Simulation summary

Pt5Al (space group P4/mmm), (110) surface plane, 9.8 Å film | r2SCAN+rVV10+SOC | work function: 5.40 eV
Sr4P2ClBr (space group P2/m), neutral P vacancy (site 1 of 2), 32-atom cell | HSE (remark: doubtful) | total spin moment ms of the cell: 0.500 Bohr magnetons | largest single-site spin moment (m_max): 0.010 Bohr magnetons